DFT results

| Crystal | Symmetry | experiment | Functional | Formation enthalpy [eV atom⁻¹] |
|---|---|---|---|---|
| Cr3Te2Se2 | P-3m1, #164 | - | r²SCAN+rVV10 | -0.58 |
| LaScO3 (lanthanum scandium oxide) | R3c, #161 | - | r²SCAN | -3.81 |
| Mg2Ti2KrF14 | P-1, #2 | - | r²SCAN | -3.18 |
| BaCaTaN3 (barium calcium tantalum nitride) | Cc, #9 | - | r²SCANh | -1.37 |
| Lu2IBr5 | P4322, #95 | - | r²SCAN | -1.98 |
| BeTe | P63/mmc | - | HSE06+D3 | 0.03 |
| Sc2MgTiB4N2 | R-3m, #166 | - | r²SCAN | -1.20 |
| Fe2Cr3O12 (iron chromium oxide) | P21/c, #14 | - | r²SCAN | -1.73 |
| W5B4C3 | P-6m2, #187 | - | r²SCAN | -0.27 |
| SrTa2Si4O14 | Cmm2, #35 | - | r²SCAN | -3.10 |
| Hg2WO4 (mercury tungsten oxide) | C2/c, #15 | Hg2WO4 (phase not stated): formation enthalpy -958 kJ/mol (298 K) | r²SCANh | -1.48 |
| Mn3InO6 | Ia-3 | - | r²SCAN | -1.99 |
| Cu4Zn3Al | Im-3m | - | r²SCAN | -0.15 |
| HfN2 (hafnium nitride) | Pa-3, #205 | - | r²SCAN | -0.95 |
| TlScSe2 | P63/mmc | - | HSE06 | -1.42 |
| Ca-Cu-Zn-Al compound Ca2Cu3Zn8Al6 | R-3m, #166 | - | r²SCAN | -0.25 |
| Sc2SnTe3Se | R3m, #160 | - | r²SCAN | -1.14 |
| CuSn2SbTe3Se | R3m | - | r²SCAN | -0.19 |
| Mg-Cu-Ga compound MgCu2Ga | P63/mmc, #194 | - | r²SCAN | -0.18 |
| MgIrIn | P42/mnm | - | r²SCAN | -0.42 |
| Pb2SnGeTe4 | Cm, #8 | - | HSE06 | -0.30 |
| ZrTiO4 (zirconium titanium oxide) | C2/c, #15 | ZrTiO4 (Pbcn): formation enthalpy -2024.1 kJ/mol, or -3.4964 eV/atom (298 K) | r²SCAN+rVV10 | -3.60 |
| Cs2CoSnO4 | I-4 | - | r²SCAN+U | -1.63 |
| Cu2HgO2 (copper mercury oxide) | P41212, #92 | - | r²SCAN+U | -0.52 |